r2SCAN run on InGaZnO4 (amorphous, low density, 5.53 g/cm³), 24 Zn atoms, pristine structure from quench run 1 (remark: not checked against measurements; a learned potential made the glass) finished: std dev of initial-state ΔBE(Zn 1s) over atomic sites = 0.25 eV, lowest initial-state Zn 1s core-level shift (CLS) with respect to the mean binding energy = -0.46 eV, largest positive deviation of the initial-state Zn 1s core-electron binding energy (CEBE) from its mean over the atoms = 0.42 eV
r2SCAN run on In-Ga-Zn oxide (amorphous, 2:2:1 metal atomic ratio), 14 Zn atoms, pristine structure from quench run 6 (remark: not checked against measurements; a learned potential made the glass) finished: std dev of initial-state ΔBE(Zn 1s) over atomic sites = 0.32 eV, lowest initial-state Zn 1s core-level shift (CLS) with respect to the mean binding energy = -0.57 eV, largest positive deviation of the initial-state Zn 1s core-electron binding energy (CEBE) from its mean over the atoms = 0.53 eV